| compound | symmetry | case | method | remark | result |
|---|---|---|---|---|---|
| the gas-phase dissociative electron attachment e⁻ + MoCp(CO)(NO) → MoCp(NO)⁻ + CO | - | - | r2SCAN-D4//ωB97X-D3(BJ) | not checked against measurements; the double hybrid and the other functionals disagree | 0 K thermochemical limit for the reaction 1.00 eV |
| MeSO3H adsorbed on bare Ru(0001) | - | coverage 0.99 per nm², reacted: split into CH3SO2 (on Ru) and OH (on Ru), 1 S-O bond opened | rev-vdW-DF2 | the same calculation in r2SCAN+rVV10 missed its lab check; other products may be lower | reactive adsorption energy from the gas (negative if exothermic) -2.93 eV |
| first-order saddle point on the gas-phase ligand-exchange pathway from AlH(CH3)2 + SiH2Cl2 to Al(CH3)2Cl + SiH3Cl | - | S = 0 pathway | ωB97X-D3(BJ) | - | bond-breaking Al···H distance 1.72 Å; order of the breaking aluminum-hydrogen bond from Mayer analysis 0.37; bond-breaking Si···Cl distance 2.38 Å; order of the breaking silicon-chlorine bond from Mayer analysis 0.59; forming Al–Cl bond length 2.25 Å; Al–Cl Mayer bond order (forming bond) 0.68 |
| Zn5Rb2Sb4 | Cmcm | relaxed using the r2SCAN functional, b the shortest axis and c the longest | PBEsol + Boltzmann transport with a constant mean free path | the same calculation in r2SCAN missed its lab check; without dispersion, so weakly bound layers or chains may lie too far apart; its Fermi surface is small, so slight doping could change this greatly; it has a gap, or nearly one, in some functional, so may be no metal; a component's sign depends on the scattering that is assumed; so anisotropic that a polycrystal's value can lie far from the mean | ordinary low-field Hall coefficient R_H for B ∥ a at 295 K (negative for electrons) 34.6 ×10⁻¹⁰ m³/C; 295 K ordinary Hall coeff. (low field, B along b, − for electrons, + for holes) -28.1 ×10⁻¹⁰ m³/C; ordinary Hall coefficient R_0 in the low-field limit (T = 295 K, H ∥ c, negative for electrons) 98.1 ×10⁻¹⁰ m³/C; ordinary Hall effect (OHE) coefficient averaged over orientations at 295 K (weak field, negative for electrons) 34.9 ×10⁻¹⁰ m³/C |
| BN | F-43m | As at the B position | hybrid DFT (HSE06) | a further charge may be stable | q_max (stable charge states) 2 e; lowest stable charge state 0.00 e |
| PdZr2H2 | I4/mmm | cell and coordinates from the r²SCAN meta-GGA | HSE06 + Boltzmann transport with a constant mean free path | the same calculation in r2SCAN missed its lab check | Hall carrier density at 295 K from the absolute value of the average Hall coefficient 8.97 ×10²² cm⁻³; Hall mobility μ_H at 295 K per nanometer of mean free path 0.736 cm2/V·s |
| tellurium-doped Hf0.5Zr0.5O2, orthorhombic, space group Pbcn (No. 60), 3.12% cation-site doping | - | zero stress, one Zr16Hf15TeO64 special quasirandom structure (SQS) | r2SCAN+rVV10 | - | effective number of nearest neighbors of Te 4.9; mean bond distance of Te to its bonded neighbours 2.086 Å; effective number of nearest neighbors of Hf 5.8; mean bond distance of Hf to its bonded neighbours 2.082 Å; effective number of nearest neighbors of Zr 5.8; mean bond distance of Zr to its bonded neighbours 2.098 Å |
| CpH adsorbed on bare RuAl(110) | - | 1.00 intact molecules per nm² | r2SCAN+rVV10 | - | surface deformation energy 0.22 eV; deformation energy of the adsorbate 1.57 eV; interaction energy between the deformed adsorbate and the deformed surface -4.05 eV; change in nonlocal dispersion energy on adsorption -0.50 eV |
| loss of H⁺ from [NbO(OH)2(H2O)3]⁺ to give [NbO(OH)3(H2O)2] in water | - | - | LC-ωPBE-D3(BJ)/SMD//B3LYP-D4 with no outer waters and a literature proton hydration energy | the same calculation in ωB97M-V/SMD missed its lab check; the method's mean absolute error on like measurements is 4.1 log units | acidity constant pK_a at 25 °C 1.4 |
| Σ29 (520)[001] symmetric tilt grain boundary in diamond-cubic Si | - | - | DFT-PBEsol | from thin grains and few k-points, so it can be tenths of an eV off | highest occupied level minus bulk valence band maximum -0.17 eV; E_LUL − E_CBM,bulk 0.09 eV |
| amorphous multicomponent oxide with In, Ga and Zn cations in a mole ratio of 10:1:1 | - | O atom (bonded to 2 In and 1 Zn at 1.94 to 2.07 Å), no defects, quench #3 | r2SCAN with semicore states | such values missed their lab check; a learned potential made the glass; the sign means little, as η is near 1 | ¹⁷O quadrupolar coupling constant C_Q 3.60 MHz |
| amorphous MoO3 slab with a surface OH density of 4.1 per nm², modeling the native oxide on molybdenum | - | reaction [C6H6N]* + MoCl5 → Cl* + [C6H6N]MoCl4 at a full inhibitor layer of aniline (bound by aniline + OH* → C6H6N* + H2O; 2.7 per nm²), at a gas pressure of 10 Pa, in a 1.46 nm² simulation cell | transition-state theory on HSE06-D3(BJ)//r2SCAN+rVV10 | not checked against measurements; from a constrained structure, not a true saddle; one patch of a glass that a learned potential made; with estimated vibrations | log10 of the rate constant from the adsorbed state in s⁻¹ at 400 °C -4.1 |